Formula & System & Theory & Remark & Energy relative to N on the surface [eV] \\
\hline
interstitial N impurity in the subsurface of Rh(211) (stepped) & the most weakly bound atom of an adsorbed layer of 9.9 N atoms/nm² (7 per cell), with the others left on the surface, most stable site 2.15 to 4.3 Å deep & RPBE on rescaled rev-vdW-DF2 geometries & the same calculation in rev-vdW-DF2 missed its lab check on pure metals; metastable, as a structure with another adatom moved lies lower; reference state: metastable, as a structure with two adatoms bonded lies lower & 0.45 \\
interstitial N in the subsurface region of the Mo/Si-terminated tetragonal MoSi$_{2}$(110) surface & the most weakly bound atom of an adsorbed layer of 9.3 N atoms/nm² (5 per cell), with the others left on the surface, most stable site 2.15 to 4.3 Å deep & r2SCAN+rVV10 on rescaled rev-vdW-DF2 geometries & the same calculation in rev-vdW-DF2 missed its lab check on pure metals; the layer reconstructs the surface, and other reconstructions may be lower; reference state: metastable, as a structure with another adatom moved lies lower & 2.23 \\
interstitial nitrogen just below the scandium-terminated (010) surface of ScSi & axes c < a < b, 1.7 N atoms/nm², most stable site 2.15 to 4.3 Å deep & r2SCAN+rVV10 on rescaled rev-vdW-DF2 geometries & the same calculation in rev-vdW-DF2 missed its lab check on pure metals; run without spin, though it may be magnetic; reference state: run without spin, though it may be magnetic & -0.22 \\
subsurface N interstitial in TiSi(210) (Si/Ti termination) & axes b < c < a, the most weakly bound atom of an adsorbed layer of 10.3 N atoms/nm² (10 per cell), with the others left on the surface, most stable site up to 2.15 Å deep & rev-vdW-DF2 & this method missed its lab check on pure metals; the layer reconstructs the surface, and other reconstructions may be lower; reference state: metastable, as a structure with one of the layer's atoms under the surface lies lower & 0.00 \\